Compound, Space group, Functional, G [GPa], Modulus of elasticity in tension [GPa]
V₄GaC₃, P6₃/mmc, DFT-PBEsol, 177, 427
dolomite-type MgSn(BO₃)₂, -, DFT (r2SCAN), 91, 228